First-principles data

1. Al1 Na1 Sb4 Sn2 (I-4): r²SCAN total magnetic moment per atom 0.00 μB per atom
2. Be2 Pd1 Se3 (P42/mmc): r²SCAN total magnetic moment per atom 0.00 μB per atom
3. Ca3Lu2Si3O12 (Ia-3d): r²SCAN total magnetic moment per atom 0.00 μB per atom
4. Ta8 W1 (I4/mmm): r²SCAN total magnetic moment per atom 0.00 μB per atom
5. Ca2 Cu1 N6 Ta3 (R-3m): r2SCAN+rVV10 total magnetic moment per atom 0.00 μB per atom
6. ZrIr2CdBi2 (I-42d): r2SCAN+rVV10 total magnetic moment per atom 0.00 μB per atom
7. As1 B1 Be2 S1 Se1 (P3m1): r²SCAN total magnetic moment per atom 0.00 μB per atom
8. Al3 Mg1 (R-3m): r²SCAN total magnetic moment per atom 0.00 μB per atom
9. Ag1 Li1 S4 Si1 Sr1 (I-4): HSE06+D3 total magnetic moment per atom 0.00 μB per atom
10. Ba1 Ge1 Nb2 O12 Th2 (C2/c): r²SCAN total magnetic moment per atom 0.00 μB per atom
11. BiSb3Te6 (R-3m): r2SCAN+rVV10 total magnetic moment per atom 0.00 μB per atom
12. PbBi4Ta2O11Te (Pmc21): r²SCAN total magnetic moment per atom 0.00 μB per atom
13. Al3 F1 O12 Si3 Tl4 (P-43n): r²SCAN total magnetic moment per atom 0.00 μB per atom
14. Mo2 Nb2 O12 Rb1 Tl1 (R3m): r²SCAN total magnetic moment per atom 0.00 μB per atom
15. Ca1 Sn1 Te2 (P4/nmm): r2SCAN+rVV10 total magnetic moment per atom 0.00 μB per atom
16. Mg1 O1 Sr1 Te1 (P3m1): r²SCAN total magnetic moment per atom 0.00 μB per atom